DFT results

At the transition-state theory on RPBE with r²SCAN+rVV10's prefactor level, an individual Fe atom on the (110) surface of Nb (remark: the same calculation in r2SCAN+rVV10 missed its lab check on barriers; functionals disagree on its spin) shows a k_hop per path along the easiest direction (T = 25 °C) of 1.1e+07 s⁻¹, a k_hop per path along the easiest direction (T = 100 °C) of 1.2e+08 s⁻¹, a k_hop per path along the easiest direction (T = 250 °C) of 1.9e+09 s⁻¹ and a k_hop per path along the easiest direction (T = 400 °C) of 8.6e+09 s⁻¹.

At the transition-state theory on RPBE with r²SCAN+rVV10's prefactor level, an isolated titanium adatom on the (111) surface of gold subjected to 1.5% tensile biaxial strain (remark: not checked against measurements; only a scale, as the barrier is under 3 kT) shows a k_hop per path along the easiest direction (T = 25 °C) of 2.2e+11 s⁻¹, a k_hop per path along the easiest direction (T = 100 °C) of 3.8e+11 s⁻¹, a k_hop per path along the easiest direction (T = 250 °C) of 7.2e+11 s⁻¹ and a k_hop per path along the easiest direction (T = 400 °C) of 1e+12 s⁻¹.

At the transition-state theory on RPBE with PBEsol's prefactor level, an individual F atom on the (111) surface of Rh (remark: the same calculation in r2SCAN+rVV10 missed its lab check on barriers; only a scale, as the barrier is under 3 kT) shows a k_hop per path along the easiest direction (T = 25 °C) of 6.2e+11 s⁻¹, a k_hop per path along the easiest direction (T = 100 °C) of 1e+12 s⁻¹, a k_hop per path along the easiest direction (T = 250 °C) of 1.8e+12 s⁻¹ and a k_hop per path along the easiest direction (T = 400 °C) of 2.5e+12 s⁻¹.

At the transition-state theory on r²SCAN+rVV10 level, an individual Hf atom on the (111) surface of Cu (remark: this method missed its lab check on barriers; the prefactor is assumed, and may be tenfold off; only a scale, as the barrier is under 3 kT) shows a k_hop per path along the easiest direction (T = 25 °C) of 1.7e+12 s⁻¹, a k_hop per path along the easiest direction (T = 100 °C) of 2.7e+12 s⁻¹, a k_hop per path along the easiest direction (T = 250 °C) of 5.1e+12 s⁻¹ and a k_hop per path along the easiest direction (T = 400 °C) of 7.8e+12 s⁻¹.

At the transition-state theory on HSE06//r²SCAN+rVV10 with r²SCAN+rVV10's prefactor level, Pt₁/h-BN monolayer (single adatom) (remark: the same calculation in r2SCAN+rVV10 missed its lab check on barriers) shows a k_hop per path along the easiest direction (T = 25 °C) of 3.3 s⁻¹, a k_hop per path along the easiest direction (T = 100 °C) of 740 s⁻¹, a k_hop per path along the easiest direction (T = 250 °C) of 350000 s⁻¹ and a k_hop per path along the easiest direction (T = 400 °C) of 1.1e+07 s⁻¹.

At the transition-state theory on RPBE with r²SCAN+rVV10's prefactor level, an individual In atom on the (111) surface of Pt (remark: the same calculation in r2SCAN+rVV10 missed its lab check on barriers; only a scale, as the barrier is under 3 kT) shows a k_hop per path along the easiest direction (T = 25 °C) of 8.6e+10 s⁻¹, a k_hop per path along the easiest direction (T = 100 °C) of 1.5e+11 s⁻¹, a k_hop per path along the easiest direction (T = 250 °C) of 2.9e+11 s⁻¹ and a k_hop per path along the easiest direction (T = 400 °C) of 4.1e+11 s⁻¹.

According to transition-state theory on r²SCAN+rVV10, Ni/Ir(111) (single adatom, 1.5% biaxial compression) (remark: not checked against measurements) has a k_hop per path along the easiest direction (T = 25 °C) of 1.9e+08 s⁻¹, a k_hop per path along the easiest direction (T = 100 °C) of 1.3e+09 s⁻¹, a k_hop per path along the easiest direction (T = 250 °C) of 1.2e+10 s⁻¹ and a k_hop per path along the easiest direction (T = 400 °C) of 4e+10 s⁻¹.

At the transition-state theory on RPBE with r²SCAN+rVV10's prefactor level, an individual Sn atom on the (0001) surface of Re (remark: the same calculation in r2SCAN+rVV10 missed its lab check on barriers) shows a k_hop per path along the easiest direction (T = 25 °C) of 1.9e+10 s⁻¹ and a k_hop per path along the easiest direction (T = 100 °C) of 4.6e+10 s⁻¹.

At the transition-state theory on rev-vdW-DF2 level, a single Pt adatom on the diamond(111)–H surface at full termination, one H per top C site (remark: the same calculation in r2SCAN+rVV10 missed its lab check on barriers; it has partly or wholly broken a bond of the surface; the prefactor is assumed, and may be tenfold off) shows a k_hop per path along the easiest direction (T = 25 °C) of 1.9e-14 s⁻¹, a k_hop per path along the easiest direction (T = 100 °C) of 5.2e-09 s⁻¹, a k_hop per path along the easiest direction (T = 250 °C) of 0.0086 s⁻¹ and a k_hop per path along the easiest direction (T = 400 °C) of 26 s⁻¹.

At the transition-state theory on rev-vdW-DF2 with r²SCAN+rVV10's prefactor level, a single In adatom on bare Si(100), with buckled dimers (p(2×2)) (remark: the same calculation in r2SCAN+rVV10 missed its lab check on barriers; the search for paths was incomplete) shows a k_hop per path along the easiest direction (T = 25 °C) of 2.7e+08 s⁻¹, a k_hop per path along the easiest direction (T = 100 °C) of 1.8e+09 s⁻¹, a k_hop per path along the easiest direction (T = 250 °C) of 1.6e+10 s⁻¹ and a k_hop per path along the easiest direction (T = 400 °C) of 5.3e+10 s⁻¹.

At the transition-state theory on r²SCAN+rVV10 level, a single Co adatom on the Al(111) surface whose outermost layer is one-quarter In (remark: not checked against measurements; the adatom is metastable, as it's lower once it enters or rearranges the surface; functionals disagree on its spin; the added element's arrangement is assumed) shows a k_hop per path along the easiest direction (T = 25 °C) of 6.2 s⁻¹, a k_hop per path along the easiest direction (T = 100 °C) of 1400 s⁻¹, a k_hop per path along the easiest direction (T = 250 °C) of 710000 s⁻¹ and a k_hop per path along the easiest direction (T = 400 °C) of 2.2e+07 s⁻¹.

According to transition-state theory on rev-vdW-DF2 with r²SCAN+rVV10's prefactor, an isolated Cr adatom on single-layer WSe2 (remark: the same calculation in r2SCAN+rVV10 missed its lab check on barriers; a closer site of lower spin may have been missed; only a scale, as the barrier is under 3 kT) has a k_hop per path along the easiest direction (T = 400 °C) of 2.9e+11 s⁻¹.

At the transition-state theory on r²SCAN+rVV10 with PBEsol's prefactor level, an individual Nb atom on the (10-10) surface of Ru (remark: this method missed its lab check on barriers; the slab's magnetism may be an artefact) shows a k_hop per path along the easiest direction (T = 25 °C) of 7.4e+07 s⁻¹, a k_hop per path along the easiest direction (T = 100 °C) of 6.9e+08 s⁻¹, a k_hop per path along the easiest direction (T = 250 °C) of 8.9e+09 s⁻¹ and a k_hop per path along the easiest direction (T = 400 °C) of 3.6e+10 s⁻¹.

At the transition-state theory on rev-vdW-DF2 with r²SCAN+rVV10's prefactor level, an isolated Cr adatom on the bare TiC(100) surface (remark: the same calculation in r2SCAN+rVV10 missed its lab check on barriers) shows a k_hop per path along the easiest direction (T = 25 °C) of 2.5e+09 s⁻¹, a k_hop per path along the easiest direction (T = 100 °C) of 7.6e+09 s⁻¹ and a k_hop per path along the easiest direction (T = 250 °C) of 2.7e+10 s⁻¹.

According to transition-state theory on r²SCAN+rVV10, a single Au adatom on monolayer 1T-ZrS2 (remark: this method missed its lab check on barriers; may depend on the cell and k-mesh) has a k_hop per path along the easiest direction (T = 25 °C) of 5.4e+07 s⁻¹, a k_hop per path along the easiest direction (T = 100 °C) of 4.4e+08 s⁻¹, a k_hop per path along the easiest direction (T = 250 °C) of 4.8e+09 s⁻¹ and a k_hop per path along the easiest direction (T = 400 °C) of 1.8e+10 s⁻¹.

At the transition-state theory on PBEsol level, a single Au adatom on monolayer WS2 under 3% of biaxial tension (remark: the same calculation in r2SCAN+rVV10 missed its lab check on barriers; the prefactor is assumed, and may be tenfold off; only a scale, as the barrier is under 3 kT) shows a k_hop per path along the easiest direction (T = 25 °C) of 4e+12 s⁻¹, a k_hop per path along the easiest direction (T = 100 °C) of 5.5e+12 s⁻¹, a k_hop per path along the easiest direction (T = 250 °C) of 8.5e+12 s⁻¹ and a k_hop per path along the easiest direction (T = 400 °C) of 1.2e+13 s⁻¹.

According to transition-state theory on RPBE with PBEsol's prefactor, an individual N atom on the (100) surface of Mo (remark: the same calculation in r2SCAN+rVV10 missed its lab check on barriers; probably depends on the cell's size) has a k_hop per path along the easiest direction (T = 25 °C) of 0.0090 s⁻¹, a k_hop per path along the easiest direction (T = 100 °C) of 9.1 s⁻¹, a k_hop per path along the easiest direction (T = 250 °C) of 24000 s⁻¹ and a k_hop per path along the easiest direction (T = 400 °C) of 1.9e+06 s⁻¹.

According to transition-state theory on RPBE with r²SCAN+rVV10's prefactor, a lone Pd adatom on a coherently strained 2 ML Pd overlayer on W(110) (remark: not checked against measurements; the added element's arrangement is assumed) has a k_hop per path along the easiest direction (T = 25 °C) of 620000 s⁻¹, a k_hop per path along the easiest direction (T = 100 °C) of 1.3e+07 s⁻¹, a k_hop per path along the easiest direction (T = 250 °C) of 4.5e+08 s⁻¹ and a k_hop per path along the easiest direction (T = 400 °C) of 3.2e+09 s⁻¹.

At the transition-state theory on PBEsol with r²SCAN+rVV10's prefactor level, an isolated Pt adatom on single-layer MoTe2 (remark: the same calculation in r2SCAN+rVV10 missed its lab check on barriers) shows a k_hop per path along the easiest direction (T = 25 °C) of 4.2 s⁻¹, a k_hop per path along the easiest direction (T = 100 °C) of 1100 s⁻¹, a k_hop per path along the easiest direction (T = 250 °C) of 600000 s⁻¹ and a k_hop per path along the easiest direction (T = 400 °C) of 2e+07 s⁻¹.

According to transition-state theory on RPBE with r²SCAN+rVV10's prefactor, a single O adatom on bare ZrN(100) (remark: the same calculation in r2SCAN+rVV10 missed its lab check on barriers; the program warned about an electronic state) has a k_hop per path along the easiest direction (T = 25 °C) of 67000 s⁻¹, a k_hop per path along the easiest direction (T = 100 °C) of 2.3e+06 s⁻¹, a k_hop per path along the easiest direction (T = 250 °C) of 1.3e+08 s⁻¹ and a k_hop per path along the easiest direction (T = 400 °C) of 1.2e+09 s⁻¹.

According to transition-state theory on PBEsol, an individual Cu atom on the (110) surface of V (remark: the same calculation in r2SCAN+rVV10 missed its lab check on barriers) has a k_hop per path along the easiest direction (T = 25 °C) of 4.1e+08 s⁻¹, a k_hop per path along the easiest direction (T = 100 °C) of 2.1e+09 s⁻¹, a k_hop per path along the easiest direction (T = 250 °C) of 1.4e+10 s⁻¹ and a k_hop per path along the easiest direction (T = 400 °C) of 4e+10 s⁻¹.

According to transition-state theory on r²SCAN+rVV10 with PBEsol's prefactor, Co/Ti(0001) (single adatom, 3% biaxial compression) (remark: not checked against measurements; probably depends on the cell's size; functionals disagree on its spin; the clean slab's structure differs between functionals) has a k_hop per path along the easiest direction (T = 25 °C) of 5.9e+10 s⁻¹ and a k_hop per path along the easiest direction (T = 100 °C) of 1.3e+11 s⁻¹.

According to transition-state theory on PBEsol with r²SCAN+rVV10's prefactor, an isolated Zn adatom on single-layer MoSe2 (remark: the same calculation in r2SCAN+rVV10 missed its lab check on barriers; only a scale, as the barrier is under 3 kT) has a k_hop per path along the easiest direction (T = 25 °C) of 1.4e+11 s⁻¹, a k_hop per path along the easiest direction (T = 100 °C) of 2e+11 s⁻¹, a k_hop per path along the easiest direction (T = 250 °C) of 3.1e+11 s⁻¹ and a k_hop per path along the easiest direction (T = 400 °C) of 3.9e+11 s⁻¹.

According to transition-state theory on RPBE with r²SCAN+rVV10's prefactor, an isolated Ga adatom on the bare TiN(100) surface (remark: the same calculation in r2SCAN+rVV10 missed its lab check on barriers; the program warned about an electronic state) has a k_hop per path along the easiest direction (T = 25 °C) of 4.6e+07 s⁻¹, a k_hop per path along the easiest direction (T = 100 °C) of 3.8e+08 s⁻¹, a k_hop per path along the easiest direction (T = 250 °C) of 4.3e+09 s⁻¹ and a k_hop per path along the easiest direction (T = 400 °C) of 1.6e+10 s⁻¹.